Q: What does r2SCAN and r2SCAN+rVV10 give for TaI2Cl2 (Immm)?
A: The electronic permittivity is 5.27, the ionic permittivity is 2.14, the refractive index is 2.29, the birefringence is 0.493, the reflectance below the gap is 0.154 and the electronic polarisability is 21.1 Å³ per formula unit.